First-principles data

- Rh3Ga in Fm-3m: LAK calculated band-gap energy 0.00 eV
- tetragonal Sr3Ru2O7, +5.4% shear strain between [110] and [001]: HSE06 calculated band-gap energy 0.00 eV
- Mo4CrAlN2 in P-6m2, No. 187: vdW-DF-C09 calculated band-gap energy 0.00 eV
- MgGeBi2 in P4/mmm, No. 123, on the lattice of MgSnBi2: HSE06 calculated band-gap energy 0.00 eV
- Mo2SSe3 in P3m1, No. 156: TASK calculated band-gap energy 0.89 eV
- Pd2AuCuSn4 in P312: HSE06 calculated band-gap energy 0.00 eV
- MoAg in Pmma, No. 51: LDA calculated band-gap energy 0.00 eV
- Y5Cu4Ga in P4/mmm, No. 123, at 2 GPa: PBEsol calculated band-gap energy 0.00 eV
- ZrTi2Pt3Si3 in P3m1, +2% biaxial strain in the (0001) plane: M08-SO calculated band-gap energy 3.52 eV
- corundum-type Ga2O3, +2.25% shear strain between [0001] and [11-20]: r2SCAN calculated band-gap energy 3.45 eV [lab value: unstrained Ga2O3 (α, corundum, R-3c): band gap 5.1 eV]
- BaYCo2O5 in P4/mmm, No. 123, spins alternating (001) planes: PBEsol+SOC calculated band-gap energy 0.00 eV
- alpha-MoO3: HSE06 calculated band-gap energy 2.99 eV [lab value: band gap 2.9 eV (crystalline)]
- Sc5C3N in P63mc, No. 186: HSE06 calculated band-gap energy 0.63 eV
- Pt2AuTe6 in P-31m, No. 162: OFR2 calculated band-gap energy 0.00 eV
- C5H12O4 in I-4, No. 82, at 8 GPa: r2SCAN+D3(BJ) calculated band-gap energy 6.06 eV
- MgBi4O8 in P-1, No. 2: PBEsol calculated band-gap energy 0.59 eV
- FePd5Sb in P4/mmm, No. 123, -2.25% uniaxial strain along [110]: r2SCAN calculated band-gap energy 0.00 eV
- Hf3MoSe6 in R-3, No. 148: HSE06 calculated band-gap energy 0.00 eV
- C14H14N4O6 in P-1, No. 2: HSE03 calculated band-gap energy 3.21 eV
- Ti2TaC in P63/mmc, No. 194, at 10 GPa: PBEsol calculated band-gap energy 0.00 eV
- Ir7Al3 in C2/m: PBEsol calculated band-gap energy 0.00 eV
- Y3ScO6 in R-3, No. 148, +2.25% biaxial strain in the (10-10) plane, other dimensions held: DD-r2SCANH calculated band-gap energy 6.89 eV
- Cs2BaCd2Se4 in C2/m: TASK calculated band-gap energy 2.98 eV
- RhSn in Pnma, No. 62: TM calculated band-gap energy 0.00 eV
- Y6Ag4AlGa in C2/m, No. 12, +1.6% biaxial strain in the (010) plane: BEEF-vdW calculated band-gap energy 0.00 eV
- Bi2O2Se in I4/mmm, No. 139, +1.5% uniaxial strain along [100], other dimensions held: r2SCAN calculated band-gap energy 0.66 eV
- FePdCu2 in I-4m2, No. 119: PBEsol+DMFT calculated band-gap energy 0.00 eV
- BiInO3 in Pna21, No. 33, +1.6% uniaxial strain along [010], other dimensions held: PBEsol calculated band-gap energy 2.80 eV
- Mg2Sn2SiO8 in C2/m: r2SCAN calculated band-gap energy 3.15 eV
- Ga2AlB2P5 in R3m, No. 160, -1% uniaxial strain along [0001]: HSE06 calculated band-gap energy 1.48 eV
- SrCa4O5 in C2/m, No. 12: HSE06 calculated band-gap energy 5.16 eV
- Ti8C2N3 in C2/m, at 3 GPa: r2SCAN calculated band-gap energy 0.00 eV